Calculated properties

amorphous SiO2 with 4.1 OH per nm², tetrakis(dimethylamido)hafnium adsorbed on a full inhibitor layer of benzotriazole (bound by benzotriazole + OH* → C6H4N3* + H2O; 2.1 per nm²), less one molecule per cell,, 1.45 nm² cell, gas at 10 Pa / transition-state theory on HSE06-D3(BJ)//r2SCAN+rVV10 (remark: not checked against measurements; one patch of a glass that a learned potential made; the reference layer relaxed to a lower form; the slab has a lower form; with estimated vibrations) / log10 θ_mol,eq (fractional, non-reactive) at 250 °C: -9.1
amorphous InGaZnO4 of low density (4.75 g/cm³), O atom (bonded to 2 In and 1 Ga; 3.63 Å from the defect) at an O vacancy (charge +2; the missing O was bonded to 3 In; nearest metals In at 2.4 Å, In at 2.6 Å, In at 2.9 Å, Zn at 3.1 Å and In at 4.0 Å) / r2SCAN meta-GGA (remark: such values missed their lab check; a learned potential made the glass; the sign means little, as η is near 1) / nuclear quadrupole coupling constant C_Q of ¹⁷O: 4.13 MHz / electric field gradient asymmetry parameter: 1